Computed values

According to PBEsol, ZrVC (C2/m) (on the lattice of ZrTiC) has a near-Fermi-level density of states (DOS, window half-width ≈ 0.2 eV) of 0.835 states/eV per atom, an orientationally averaged unscreened plasma frequency of 2.627 eV and a ρ × λ (directional average) of 17.57 10⁻¹⁶ Ω m².
At the r²SCAN+rVV10 level, Mn2AlIn (P4/mmm) shows an atomic volume of 15.9 A^3/atom.
According to EAM (force field), Ti4Co7Ni (P2/m, No. 10) (at a pressure of 5 GPa) (remark: without LO-TO splitting) has a maximum zone-center phonon frequency (no LO-TO splitting) of 435 1/cm.
At the SOGGA11 level, cubic InN (-1% axial strain in the [110] direction) shows a ΔE vs. the undeformed cell of 0.609 meV atom⁻¹ and a uniaxial stress (tension positive) of -1.211 GPa.
At the r²SCAN+D3(BJ) level, Bi3AsSe3Te3 (R3m, No. 160) shows an atomic volume of 30.1 A^3/atom.
According to PBEsol+DMFT, Sr2Cr3As2O2 (I-4m2, No. 119) has a largest long-lived d-shell local moment in the paramagnetic state of 3.662 μ_B and a largest instantaneous d-shell magnetic moment of 3.857 μ_B.
At the PBEsol0 level, In5GaP5As (P3m1, No. 156) shows a calculated lowest direct band-gap energy E_dir of 1.521 eV.
At the PBEsol level, CoIrGe2 (Pmn2_1, No. 31) (+1% axial strain in the [010] direction) (remark: without LO-TO splitting) shows a maximum zone-center phonon frequency (no LO-TO splitting) of 287 1/cm.
At the PBEsol level, Mg3ZnSe4 (P-43m) shows a calculated lowest direct band-gap energy E_dir of 2.082 eV.
According to LAK, InAlSb2 (P-4m2, No. 115) has an atomic volume of 34.0 A^3/atom.
According to PBEsol, LaGaSe2 (R-3m, No. 166) has an E_f of -1.25 eV per atom.
According to LDA, L21 Co2MnGa (-0.8% axial strain in the [110] direction) has a near-Fermi-level density of states (DOS, window half-width ≈ 0.2 eV) of 0.583 states/eV per atom, an avg. Fermi velocity v_F of 1.840 10⁵ m/s, a spin polarisation near the Fermi level of 77.23 % and a largest single-site spin moment (m_max) of 2.573 μ_B. When unstrained Co2MnGa (L21, Fm-3m) is measured, the ordered moment is 3 μB (for Mn).